Calculated properties

clean (11-20) surface of AlN, reaction NH3(g) → NH2* + H* (dissociative adsorption; NH2 goes to the Al atom and H to the N atom) at two bonded surface atoms (bare Al and bare N), 1.07 nm² cell by r2SCAN+rVV10 -> formed N-Al bond length in the final state (FS) 1.80 Å, formed H-N bond length in the final state (FS) 1.02 Å